DFT results

| compound | symmetry | method | remark | result | experiment |
|---|---|---|---|---|---|
| Fe-Pt-Pd compound Fe2PtPd | P4/mmm, #123 | PET-OMat-S (machine-learned potential) | - | second-order elastic constant C44 167.4 GPa; polycrystalline Poisson's ratio ν (Hill average) 0.108; longitudinal sound velocity vl (polycrystalline) 4.696 km s⁻¹; S-wave velocity of the polycrystalline material 3.112 km s⁻¹; Debye characteristic temperature from elastic data 430.7 K | - |
| Ca2Cl2FH | P-4m2, #115 | r2SCAN+D3(BJ) | - | second-order elastic constant C44 38.53 GPa; polycrystalline Poisson's ratio ν (Hill average) 0.261; longitudinal sound velocity vl (polycrystalline) 5.852 km s⁻¹; S-wave velocity of the polycrystalline material 3.330 km s⁻¹; Debye characteristic temperature from elastic data 432.1 K | - |
| LaMn6P8Rh6Sc | P-6m2, #187 | PET-OMat-S (machine-learned potential) | - | second-order elastic constant C44 91.04 GPa; highest zone-center phonon frequency of the computed cell 424.6 cm-1; formation energy referenced to the P-6m2 phases of ScMn3Rh3P4 and LaMn3Rh3P4 2.351 meV per atom; polycrystalline Poisson's ratio ν (Hill average) 0.242; longitudinal sound velocity vl (polycrystalline) 5.621 km s⁻¹; S-wave velocity of the polycrystalline material 3.279 km s⁻¹ | - |
| Ti2Au | I4/mmm | EAM (force field) | doubtful: it relaxed to a cell whose proportions differ from the given one's by over 8% | second-order elastic constant C44 43.18 GPa; polycrystalline Poisson's ratio ν (Hill average) 0.387; longitudinal sound velocity vl (polycrystalline) 4.023 km s⁻¹; S-wave velocity of the polycrystalline material 1.730 km s⁻¹; Debye characteristic temperature from elastic data 222.1 K | - |
| potassium indium chloride (KInCl3) | R-3, #148 | MACE-MPA-0 (machine-learned potential) | - | second-order elastic constant C44 6.80 GPa; polycrystalline Poisson's ratio ν (Hill average) 0.336 | - |
| Fe-Co-Pd compound FeCo5Pd2 | P3m1, #156 | MACE-MPA-0 (machine-learned potential) | - | second-order elastic constant C44 47.54 GPa; polycrystalline Poisson's ratio ν (Hill average) 0.333; longitudinal sound velocity vl (polycrystalline) 5.219 km s⁻¹; S-wave velocity of the polycrystalline material 2.610 km s⁻¹; Debye characteristic temperature from elastic data 376.8 K | - |
| V-Cr compound V3Cr | P4/mmm, #123 | PET-OMat-S (machine-learned potential) | - | second-order elastic constant C44 3.66 GPa; polycrystalline Poisson's ratio ν (Hill average) 0.453 | - |
| barium gallium antimonide (Ba6GaSb2) | P-62m, #189 | PET-MAD-S 1.6 (machine-learned potential) | - | second-order elastic constant C44 15.08 GPa; polycrystalline Poisson's ratio ν (Hill average) 0.271; longitudinal sound velocity vl (polycrystalline) 2.910 km s⁻¹; S-wave velocity of the polycrystalline material 1.632 km s⁻¹; Debye characteristic temperature from elastic data 155.4 K | - |
| ordered TaW0.2Mo0.8 | P4/mmm, #123 | SevenNet-l3i5 (machine-learned potential) | - | second-order elastic constant C44 57.26 GPa; polycrystalline Poisson's ratio ν (Hill average) 0.394; longitudinal sound velocity vl (polycrystalline) 4.639 km s⁻¹; S-wave velocity of the polycrystalline material 1.940 km s⁻¹; Debye characteristic temperature from elastic data 254.3 K | - |
| C3Lu8N | R-3m, #166 | PET-MAD-S 1.6 (machine-learned potential) | - | second-order elastic constant C44 25.86 GPa; highest zone-center phonon frequency of the computed cell 497.2 cm-1; polycrystalline Poisson's ratio ν (Hill average) 0.232; longitudinal sound velocity vl (polycrystalline) 3.369 km s⁻¹; S-wave velocity of the polycrystalline material 1.991 km s⁻¹; Debye characteristic temperature from elastic data 241.0 K | - |
| hexagonal La2O3 | P-3m1, #164 | HSE06 | - | second-order elastic constant C44 62.75 GPa; polycrystalline Poisson's ratio ν (Hill average) 0.348; longitudinal sound velocity vl (polycrystalline) 5.187 km s⁻¹; S-wave velocity of the polycrystalline material 2.503 km s⁻¹; Debye characteristic temperature from elastic data 330.1 K | Debye temperature = 433 K |
| WVO4 | P-421m | MACE-MPA-0 (machine-learned potential) | doubtful: it relaxed to a cell whose proportions differ from the given one's by over 8% | second-order elastic constant C44 75.02 GPa; polycrystalline Poisson's ratio ν (Hill average) 0.321; longitudinal sound velocity vl (polycrystalline) 6.278 km s⁻¹; S-wave velocity of the polycrystalline material 3.223 km s⁻¹; Debye characteristic temperature from elastic data 475.8 K | - |
| silver copper gallium selenide (AgCuGa2Se4) | I-4, #82 | SevenNet-0 (machine-learned potential) | - | second-order elastic constant C44 22.62 GPa; polycrystalline Poisson's ratio ν (Hill average) 0.357; longitudinal sound velocity vl (polycrystalline) 3.716 km s⁻¹; S-wave velocity of the polycrystalline material 1.750 km s⁻¹; Debye characteristic temperature from elastic data 202.8 K | - |
| O8SiSn6 | F-43m, #216 | PBEsol | - | second-order elastic constant C44 28.10 GPa; polycrystalline Poisson's ratio ν (Hill average) 0.286 | - |
| SiTe3Y | P-31m, #162 | MACE-MPA-0+D3(BJ) (machine-learned potential) | - | second-order elastic constant C44 8.91 GPa; polycrystalline Poisson's ratio ν (Hill average) 0.218 | - |
| Ga2SiSe | I-42d | HSE06 | - | second-order elastic constant C44 47.12 GPa; polycrystalline Poisson's ratio ν (Hill average) 0.249; longitudinal sound velocity vl (polycrystalline) 5.063 km s⁻¹; S-wave velocity of the polycrystalline material 2.927 km s⁻¹; Debye characteristic temperature from elastic data 339.4 K | - |
| MgPt5Al2 | I4/mmm | MACE-MPA-0 (machine-learned potential) | - | second-order elastic constant C44 87.43 GPa; polycrystalline Poisson's ratio ν (Hill average) 0.321; longitudinal sound velocity vl (polycrystalline) 4.281 km s⁻¹; S-wave velocity of the polycrystalline material 2.200 km s⁻¹; Debye characteristic temperature from elastic data 297.1 K | - |
| Sc-Rh-Au compound Sc3RhAu2 | P4/mmm, #123 | PBEsol | - | second-order elastic constant C44 49.55 GPa; polycrystalline Poisson's ratio ν (Hill average) 0.369; longitudinal sound velocity vl (polycrystalline) 4.254 km s⁻¹; S-wave velocity of the polycrystalline material 1.937 km s⁻¹; Debye characteristic temperature from elastic data 248.0 K | - |
| cesium indium bromide (Cs2InBr5) | I4mm, #107 | SG4 | - | second-order elastic constant C44 3.92 GPa; highest zone-center phonon frequency of the computed cell 212.9 cm-1; polycrystalline Poisson's ratio ν (Hill average) 0.307; longitudinal sound velocity vl (polycrystalline) 1.764 km s⁻¹; S-wave velocity of the polycrystalline material 0.930 km s⁻¹; Debye characteristic temperature from elastic data 89.29 K | - |
| Ge2NY4 | I4/mmm, #139 | SevenNet-0 (machine-learned potential) | - | second-order elastic constant C44 22.10 GPa; polycrystalline Poisson's ratio ν (Hill average) 0.335; longitudinal sound velocity vl (polycrystalline) 4.939 km s⁻¹; S-wave velocity of the polycrystalline material 2.458 km s⁻¹; Debye characteristic temperature from elastic data 289.8 K | - |
| strontium ruthenium oxide (SrRu2O6) | P-31m, #162 | PET-OMat-S (machine-learned potential) | - | second-order elastic constant C44 32.26 GPa; polycrystalline Poisson's ratio ν (Hill average) 0.315; longitudinal sound velocity vl (polycrystalline) 5.310 km s⁻¹; S-wave velocity of the polycrystalline material 2.758 km s⁻¹; Debye characteristic temperature from elastic data 380.5 K | - |
| Ti4RuCoCu2 | P4mm | PET-OMat-S (machine-learned potential) | - | second-order elastic constant C44 73.56 GPa; polycrystalline Poisson's ratio ν (Hill average) 0.306; longitudinal sound velocity vl (polycrystalline) 5.774 km s⁻¹; S-wave velocity of the polycrystalline material 3.052 km s⁻¹; Debye characteristic temperature from elastic data 419.1 K | - |
| Sc-Zr-Zn compound ScZr5Zn4 | P4/mmm, #123 | PET-MAD-S 1.6 (machine-learned potential) | doubtful: it relaxed to a cell whose proportions differ from the given one's by over 8% | second-order elastic constant C44 51.82 GPa; polycrystalline Poisson's ratio ν (Hill average) 0.369; longitudinal sound velocity vl (polycrystalline) 4.449 km s⁻¹; S-wave velocity of the polycrystalline material 2.025 km s⁻¹; Debye characteristic temperature from elastic data 252.4 K | - |
| cesium rubidium silver arsenide (Cs2RbAg3As2) | R-3m, #166 | PET-MAD-S 1.6+D3(BJ) (machine-learned potential) | - | second-order elastic constant C44 6.92 GPa; highest zone-center phonon frequency of the computed cell 232.0 cm-1; formation energy referenced to the R-3m phases of Cs3Ag3As2 and Rb3Ag3As2 26.11 meV per atom; polycrystalline Poisson's ratio ν (Hill average) 0.386; longitudinal sound velocity vl (polycrystalline) 2.340 km s⁻¹; S-wave velocity of the polycrystalline material 1.010 km s⁻¹ | - |